Computed values

r2SCAN+D3(BJ)-ATM predicts that V substituting for Cd (site 4 of 4) in Cd4HgSeTe4 [Cm] (1 in 12) has a substitution energy of 0.8 eV.

DFT (r2SCAN) gives Sn(Sc) in tetragonal AlSc4N5 [#87] (1 in 12) a substitution energy of 5.4 eV.

r2SCAN+D3(BJ) predicts that Bi substituting for Ga in Ta2GaC MAX phase [P63/mmc] (1 in 8) has a substitution energy of 2.3 eV.

DFT (r2SCAN) gives Tc(Re) in orthorhombic Re2K4OCl10 [#69] (1 in 4) (remark: not the ground state; doubtful: the cells may be in different spin or electronic states, so their differences needn't come from the stated change) a substitution energy of -1.4 eV.

r2SCAN+rVV10 predicts that Ga(In) in hexagonal Pb3InZr5 [#193] (1 in 4) (remark: doubtful: it includes the strain energy of another functional's geometry) has a substitution energy of -0.9 eV.

PET-OMat-S (machine-learned potential) predicts that Pd substituting for Ni in Ca3NiGa3 [P-1] (1 in 4) has a substitution energy of -0.9 eV.

MS1 gives Al(Sn) (next to 4 Ge) in rhombohedral SnGe [#166] (1 in 16) (remark: doubtful: it includes the strain energy of another functional's geometry) a substitution energy of -0.4 eV.

MACE-MPA-0+D3(BJ) (machine-learned potential) predicts that Na(Ta) (site 1 of 2) in hexagonal Ta4SrO11 [#182] (1 in 8) has a substitution energy of 13.0 eV.